First-principles data

| Compound | Space group | System | Functional | Remark | Isotropic ²⁹Si hyperfine coupling a [MHz] | Axial ²⁹Si hyperfine coupling b (A∥ = a + 2b) [MHz] |
|---|---|---|---|---|---|---|
| 4H-SiC | P6₃mc, #186 | Ni substituting for Si, 4H polytype, charge +1, spin 1/2, on the hexagonal site of Si, about Cs symmetry, nucleus: Si with 4 C at 1.87 to 1.89 Å, 3.13 Å from the atom with the most spin, mean of 2 alike | HSE | the isotropic part lacks core polarization | -13.6 | -2.10 |